| Crystal | Space group | System | Functional | Remark | Result |
|---|---|---|---|---|---|
| amorphous InGaZnO4 | - | O atom (bonded to 2 In and 1 Ga; 2.72 Å from the defect) at interstitial H (charge -1; as a hydroxyl; nearest metals Ga at 2.5 Å, Ga at 2.5 Å, Ga at 2.8 Å, Ga at 2.9 Å and In at 3.0 Å) | LAK on r2SCAN geometries | such values missed their lab check; a learned potential made the glass; metals trap two of the electrons, and in HSE06 such forms are almost never as stable as charge +1; includes a lasting rearrangement of the glass | quadrupole coupling C_Q of ¹⁷O 5.30 MHz |
| 4H-silicon carbide | P6₃mc | silicon-vacancy-assisted migration of silicon-site arsenic, path: the lowest for long-range travel within one plane, charge -2 | HSE06 hybrid DFT | a rival form or path lies close; the supercell may bias an open shell's anisotropy; not checked against measurements | lowest principal value of the saddle's elastic dipole less the ground state's orientation average (positive if it expands the crystal) -15.6 eV; middle principal value of the saddle's elastic dipole less the ground state's orientation average (positive if it expands the crystal) -5.7 eV; highest principal value of the saddle's elastic dipole less the ground state's orientation average (positive if it expands the crystal) 12.4 eV |
| In(OH)₂(H₂O)-SbH₂ + Br₂ reaction in water (In–Sb bond oxidation, cluster model of InSb) | - | 3 further explicit waters, etchant at 1 mol/L | r2SCAN-D4/SMD//B3LYP-D4 | this method missed its lab check; includes the metal's uptake of water; the metal may hold too few waters | Gibbs energy of the reactant complex relative to the separated reactants (25 °C) -23.3 kJ/mol; Gibbs energy of the product complex relative to the separated reactants (25 °C) -273.1 kJ/mol |
| Mo(110) (clean surface) | - | H2 adsorbed on a full inhibitor layer of aniline (bound by aniline → C6H6N* + ½ H2; 2.6 per nm²), 1.54 nm² supercell | r2SCAN+rVV10 | this method missed its lab check on layers' densities and losses | molecular adsorption energy (negative if bound) -0.06 eV |
| zinc-blende GeSi | - | oxygen in an interstitial position | r2SCAN meta-GGA | - | distance from the O atom to its nearest neighbour, Si (charge 0) 1.62 Å |
| adsorbate-free β-Ga₂O₃(010) | - | surface O atom (bonded to 3 Ga; level with the surface's top heavy atom; one of 4 alike) | r2SCAN ΔSCF on r2SCAN+rVV10 geometries | its lab check passed, but had no case like this; the surface is metastable, as it has a lower form | core-level O 1s binding energy (from the vacuum level, calibrated to one measured line) 536.66 eV; core-level O 1s binding-energy shift (relative to the substrate's own line) 0.32 eV; initial-state part of the O 1s shift (relative to the substrate's own line) 0.39 eV; final-state (screening) part of the O 1s shift (relative to the substrate's own line) -0.07 eV |
| gaseous RhF2(NH2) | - | name: amidodifluororhodium | ωB97M-V without VV10//ωB97X-D3(BJ) | a ground state's spin is unsure | dipole moment 1.73 D |
| GeO₂ model cluster GeF₃-OGe(OH)₃ at the second intermediate of its germanium–oxygen bond cleavage by HCl in aqueous medium | - | 3 further explicit waters, etchant at 1 mol/L, its parts already together, associative path; at this point: adduct | B3LYP-D4/C-PCM | - | Ge-O distance (bond to the leaving group) 1.895 Å; Ge-Cl distance (new bond) 2.251 Å; angle between the new bond and the bond to the leaving group 94 degrees |